DFT results

Compound & Space group & Case & measured & Functional & Result \\
\hline
trigonal InSiTe3 & No. 162 & V_Si^{×} defect & - & r2SCAN+rVV10 & net magnetic moment of the vacancy supercell relative to the pristine supercell 0.00 μ_B \\
Mg2ZnS3 & Cc & (010) surface & - & HSE06, as a correction to r2SCAN+rVV10 & ionisation energy (IE) of the most stable crystal face calculated with HSE06 7.07 eV; HSE06 electron affinity 2.91 eV \\
high quartz (SiO2) & - & (11-20) surface plane & SiO2 (amorphous): ionisation energy = 9.4 eV & r2SCAN & VBM depth below vacuum 8.1 eV \\
CaLa2Bi2 & P4/mbm & - & - & r2SCAN+rVV10 & net spin moment 0.0 μB/atom \\
tetragonal TlBe15Ge16P32 & No. 81 & - & - & r2SCAN & calculated energy band gap 0.0 eV \\
Hg4CdTe5 & I-4m2 & - & Hg0.8Cd0.2Te (alloy, F-43m): Young's modulus = 48.1 GPa (single crystal, (111) face, Bridgman-grown) & r2SCAN+rVV10 & rigidity modulus 13 GPa; elastic modulus 36 GPa \\
Hf3SnN & Cmcm & (010) surface & - & LDA & WF 4.7 eV \\
Hg8Cd7IrTe8Se8 & P1 & - & - & r2SCAN+rVV10 & B_0 48 GPa \\